| Formula | Space group | Case | Method | Remark | Result |
|---|---|---|---|---|---|
| gaseous SiH2=NH⁻ | - | doublet, anion of: silanimine | ωB97X-D3(BJ) | - | ZPVE 0.738 eV; minimum harmonic frequency ω_min 415 cm-1; highest harmonic frequency 3528 cm-1 |
| the gas-phase dissociative ionization e⁻ + tBuCHO → tBu⁺ + HCO + 2 e⁻ | - | parent molecule: 2,2-dimethylpropanal | r2SCAN-D4//ωB97X-D3(BJ) | - | Eth (thermochemical, 0 K) 9.85 eV |
| Cl at the 52.2° Σ75 (3 -4 0)/(2 -11 10) asymmetric GB in bcc Mo | - | lowest-energy decoration found, 5.37 solute atoms per nm² | DFT-PBEsol | not checked against measurements; the solute changed the boundary's structure; a lower structure may exist | average E_seg per solute atom with respect to the preferred site in bulk Mo, negative if bound -3.17 eV |
| Mn impurity at the Σ5 (310)[001] symmetric tilt grain boundary in face-centered cubic Rh | - | Rh substitutional site, 0.6 Å off the boundary plane, 1 solute/0.91 nm² | DFT-r2SCAN | this method missed its lab check | segregation energy relative to a substitutional site in bulk Rh (negative = favorable segregation) 0.10 eV |
| monoclinic HfO2(001) ALD starting surface with 7.6 bridging hydroxyls (OH) per nm² | - | reaction O-H* + Sn(NMe2)4 → O-Sn(NMe2)3* + HNMe2 (first ligand exchange), surface supercell of 1.06 nm² | RPBE//r2SCAN+rVV10 | not checked against measurements | adsorption energy before reaction (negative if bound) 1.18 eV; E(separated products) − E(separated reactants) 0.42 eV; energy change from the separated reactants to the separated products, at the energetically preferred site found 0.12 eV; reaction energy from separated reactants to adsorbed products, before desorption 0.99 eV; energy required to desorb the gaseous product -0.57 eV |
| amorphous InGaZnO_x (In/Ga/Zn molar ratio 1/1/4) | - | Ga atom (bonded to 4 O at 1.82 to 1.86 Å), defect-free, melt-quenched sample 3 | LAK on r2SCAN geometries | such values missed their lab check; a learned potential made the glass | gallium-71 quadrupolar coupling C_Q 6.4 MHz |
| dissociative electron ionisation of isolated Ru(C6H6)2 (products: Ru(C6H6), C6H6⁺, 2 e⁻) | - | - | B2GP-PLYP-D3(BJ)//ωB97X-D3(BJ) | not checked against measurements | Eth (thermochemical, 0 K) 11.54 eV |
| O-vacancy defect in amorphous InGaZnO4 | - | mean over samples, Fermi level at the conduction band minimum, against ½O2 | HSE06 (relaxed in HSE06) | a learned potential made the glass; not checked against measurements | formation energy of the most favorable site in the +2 charge state 2.16 eV; formation energy of the most favorable site in the 0 charge state 2.50 eV |
| CH3C(O)2CHC(CH3)O* → acac* + O* on the Cu(111) surface | - | acac: acetylacetonate | rev-vdW-DF2 | - | dTS(C-O), breaking bond 1.76 Å; imaginary frequency of the transition state (magnitude, rigid slab) 364 cm-1; net atomic Bader charges summed over the adsorbate in the transition state -1.67 e; ZPE correction to the forward barrier -0.04 eV |
| gaseous ZnH(CF3) | - | name: hydrido(trifluoromethyl)zinc | ωB97M-V//ωB97X-D3(BJ) | - | contribution of zinc 4s atomic orbitals to the molecular orbital holding the excess electron in the relaxed anion 36 %; contribution of hydrogen 1s atomic orbitals to the molecular orbital holding the excess electron in the relaxed anion 16 %; contribution of carbon 2p atomic orbitals to the molecular orbital holding the excess electron in the relaxed anion 6 %; contribution of carbon 2s atomic orbitals to the molecular orbital holding the excess electron in the relaxed anion 5 %; proportion of the additional electron's orbital in the relaxed negative ion not described by the free atoms' occupied shells 36 %; RMS radius of the excess-electron orbital in the relaxed anion 2.1 Å |
| alpha-calcium fluoride | - | point defect B_Ca | DFT-r2SCAN | - | closest boron–fluorine distance, charge state -3 1.46 Å; off-center displacement of B (charge state -3) 1.77 Å |
| diamond cubic Si | Fd-3m | interstitial Cl, charge +1, C2 symmetry, atom: the defect's Cl, with 2 Si as neighbours | HSE06 at r2SCAN's lattice | further local modes may be missing | Einstein frequency along the stiffest axis (all other atoms fixed, 64-site supercell, single k-point) 411 cm-1 |
| standard-density a-SiO2 network prepared by the bond-switch technique | - | one CH4 molecule, passing through a ring of 7 Si and 7 O at one periodic cell's bottleneck, centred 2.29 Å from the nearest atom of the undisturbed structure, closest contact 2.18 Å between H of the gas and O of the glass | transition-state theory on r2SCAN+rVV10 | not checked against measurements; the glass is a bond-switching model; uncertain by an order of magnitude or more; a real film may be far more permeable | cell-specific log10 permeability (mol/(m s Pa), dilute gas, T = 25 °C) -39.0; cell-specific log10 permeability (mol/(m s Pa), dilute gas, T = 200 °C) -30.2; cell-specific log10 permeability (mol/(m s Pa), dilute gas, T = 400 °C) -25.7; cell-specific log10 permeability (mol/(m s Pa), dilute gas, T = 900 °C) -21.0 |
| hydroxylated β-Ga2O3(010) surface with 5.8 terminal and 5.8 bridging OH groups per nm² | - | N atom (in C6H18HfN3; bonded to 2 C and Hf, and to Ga of the surface) of the adsorbed product of the step O-H* + Hf(NMe2)4 → O-Hf(NMe2)3* + HNMe2, θ = 0.73 nm⁻² | r2SCAN ΔSCF on r2SCAN+rVV10 geometries | not checked against measurements; the product may have lower forms | N 1s core-level shift with respect to N bound to 2 C and Hf in gas-phase Hf(NMe2)4 -0.28 eV; initial-state N 1s CLS vs N bonded to 2 C and Hf in Hf(NMe2)4(g) 0.78 eV; final-state (FS) term of the N 1s CLS vs. N coordinated by 2 C and Hf in a free TDMAH molecule -1.06 eV |
| ZrSn2 | Fddd | relaxed using the r2SCAN functional, a the shortest axis and c the longest | DFT-PBEsol | - | areal ballistic conductance for transport normal to the (001) plane 0.380 ×10¹⁵ S/m²; areal ballistic conductance for transport normal to the (100) plane 0.463 ×10¹⁵ S/m²; areal ballistic conductance for transport normal to the (010) plane 0.404 ×10¹⁵ S/m²; areal ballistic conductance for transport normal to the (110) plane 0.446 ×10¹⁵ S/m²; areal ballistic conductance for transport normal to the (101) plane 0.438 ×10¹⁵ S/m²; areal ballistic conductance for transport normal to the (011) plane 0.423 ×10¹⁵ S/m² |
| gaseous AlBr2I | - | name: dibromoiodoaluminium | ωB97X-D3(BJ) | - | distance from central Al to ligand Br 2.223 Å; aluminum–iodine distance 2.420 Å; θ(Br–Al–Br) 119 °; bromine–aluminum–iodine angle 120 ° |
| the gas-phase reaction Al(acac)3 + HF → AlF(acac)2 + Hacac | - | acac: acetylacetonato | PBE0-D3(BJ) | not checked against measurements; the barrier from the reactants' complex may be much higher | apparent enthalpy barrier of the single step at 298 K, relative to infinitely separated reactants 105.8 kJ mol⁻¹; entropy change from separated reactants to the transition state of one step (298 K, 1 bar) -130 J/(mol K) |
| zinc blende Si0.5Ge0.5 | - | (F_i–O_i) defect complex, chemically ordered alloy, most stable configuration at every charge state | DD-r2SCAN | not checked against measurements | ΔV_rel (q = +1, EF = EV) 23.0 Å³; charge-state +1 relaxation volume, Fermi level pinned to the conduction band edge 20.4 Å³; minimum dE_f/dε over defect orientations for biaxial tensile strain in the (001) plane, q = +1, EF at the VBM -168 meV/%; upper bound over defect orientations of the formation energy change per unit tensile biaxial strain in the (001) plane, charge +1, Fermi level at VBM -148 meV/%; lowest slope of formation energy vs. tensile strain among defect orientations, uniaxial stress along [110], charge +1, Fermi level at the valence band maximum -122 meV/%; max ∂E_form/∂ε for [110] uniaxial stress, tension positive, maximum taken over orientations, charge state q = +1, εF = VBM -21 meV/% |
| third intermediate in the aqueous cleavage of the Si-N bond of Si(OH)2F-NHSiH3 (a cluster model of silicon nitride) by OH⁻ | - | 3 further explicit waters, etchant at 1 mol/L, associative path; at this point: adduct | ωB97M-V/SMD//B3LYP-D4 | - | Si-N WBO (bond to leaving group) 0.33; IAO partial charge of the central Si 1.86 e; IAO partial charge of the leaving nitrogen atom -0.94 e |
| amorphous Si3N4 with 4.3 NH2 and 4.3 NH per nm² | - | reaction RuO4 → RuO4* (in which the surface's Si-N bond parts) at a full inhibitor layer of hexafluoroacetylacetone (enol) (bound by Hhfac + NH2* → C5HO2F6* + NH3; 1.7 per nm²), 1.16 nm² cell | optB88-vdW//r2SCAN+rVV10 | not checked against measurements; a structure isn't fully relaxed; from a constrained structure, not a true saddle; its edge-sharing tetrahedra may be unusually reactive; one patch of a glass that a learned potential made; the slab has a lower form | transition-state energy relative to the separated reactants 2.58 eV; reaction barrier from the adsorbed state 3.15 eV; change in transition-state energy due to the inhibitor (inhibited − uninhibited, most favorable site on each) 2.39 eV |
| gas-phase dissociative ionization e⁻ + As(iPr)Cl2 → As(iPr)Cl⁺ + Cl + 2 e⁻ | - | - | B2GP-PLYP-D3(BJ)//ωB97X-D3(BJ) | not checked against measurements | Eth (thermochemical, 0 K) 11.21 eV |
| gas-phase ion-pair formation e⁻ + SiHMe3 → SiMe3⁺ + H⁻ + e⁻ | - | - | B2GP-PLYP-D3(BJ)//ωB97X-D3(BJ) | not checked against measurements | Eth (thermochemical, 0 K) 9.57 eV |
| polar Pca2₁ ZrO2 containing Ca on 6.25% of cation sites together with compensating O-site vacancies on 3.12% of O sites | - | fully relaxed, one Zr30Ca2O62 special quasirandom structure (SQS), single-domain, x_1 along the long axis and x_3 along P, with P referenced to fluorite | DFT-r2SCAN | not checked against measurements; the polar phase is strongly distorted | d33 1.0 pm/V; d31 5.9 pm/V; d32 -5.4 pm/V; d15 3.2 pm/V; d24 13.3 pm/V; d33,f with in-plane substrate clamping, along c 0.72 pm/V |
| the gas-phase dissociation CH3CHFCH3 → CH3CFCH3 + H | - | parent molecule: 2-fluoropropane | r2SCAN-D4//ωB97X-D3(BJ) | not checked against measurements | bond dissociation energy (BDE) at 0 K 3.86 eV |
| reaction Ti(CH3CH(CH3)O)2N* → Ti(CH3CH(CH3)O)2* + N* on N/Ti-terminated TiN(100) | - | - | rev-vdW-DF2 | this method missed its lab check | activation barrier relative to the adsorbed reactant 2.68 eV |
| Os on Mo's site in free-standing monolayer 2H-MoS2 | - | - | DFT-HSE06 | - | upper end of the range of stable charges 2 e; most negative stable charge state 0.00 e |
| Ag(111) + 0.9 Cl nm⁻² (terrace) | - | etch step *AgCl + *Cl → AgCl2(g) (the Ag is an adatom, and takes Cl from the terrace), cell area 1.15 nm² | rev-vdW-DF2//r2SCAN+rVV10 | not checked against measurements | reaction energy with the adsorbed products as the final state 0.02 eV; reaction energy to the most stable adsorbed product state found -0.17 eV |
| vanadium disilicide | P6222 | suspended 0.65 nm diameter [2-1-10]-oriented nanowire, longitudinal transport at 300 K, one 12-atom V4Si8 unit per period, from projections onto atom-centered spheres | DFT-r2SCAN | partly reconstructed from the ideal cut; magnetic here, unlike the bulk, perhaps spuriously; functionals differ widely on its moments | relative contribution of under-coordinated atoms to the ballistic conductance 85.0 % |
| Cl occupying the oxygen site in amorphous 1:3:6 In-Ga-Zn oxide | - | charge -1, as a chloride ion, with two electrons trapped near it, with Cl bonded to Zn at 2.28 Å, Zn at 2.56 Å, Zn at 2.63 Å, Zn at 2.71 Å | DFT-r2SCAN | a learned potential made the glass; in a larger cell the conduction band may take its electrons | highest local vibrational mode frequency of the defect (harmonic, frozen host) 241 cm-1; net Bader charge of that chlorine atom -0.66 e |
| gaseous SnH3Cl⁻ | - | doublet, anion of: chlorotrihydridotin | ωB97X-D3(BJ) | - | shortest Sn–H bond length (central atom to ligand) 1.738 Å; largest Sn–H separation between centre and ligand 1.819 Å; tin–chlorine distance 2.691 Å; smallest angle between Sn–Cl and Sn–H bonds at the same Sn atom 94 °; maximum Cl–Sn–H valence angle 159 °; smallest angle subtended at tin by two bonded hydrogen atoms 99 ° |
| fluorite CoSi2 Σ17 (1 -5 5)/(-7 -1 1) asymmetric 61.9° grain boundary doped with interstitial oxygen | - | number 26 of 77 candidate sites, most stable first, ranked by a machine-learned force field, solute areal density 0.99 nm⁻² | r2SCAN + Landauer transport | this method missed its lab check on pure metals' clean boundaries; may depend on the cell's size; may not be converged | ΔRA relative to the clean boundary 0.060 fΩ m²; Sharvin-corrected specific resistance 3.03 fΩ m²; mean reflection coefficient for electrons arriving from the (1 -5 5) grain 70.9 %; mean reflection coefficient for electrons arriving from the (-7 -1 1) grain 70.6 %; Landauer conductance divided by cross-sectional area 0.2332 ×10¹⁵ S/m² |
| post-reaction complex of the abstraction MoO2F2 + SiH3 → MoO2F + SiH3F in the gas phase | - | doublet state | ωB97X-D3(BJ) | - | entropy with respect to the infinitely separated reactants (298 K, 1 bar) -135.5 J/(mol K); Hirshfeld fragment charge (first reactant) -0.28 e; excess of spin-up over spin-down electrons on the first reactant's atoms 0.99 |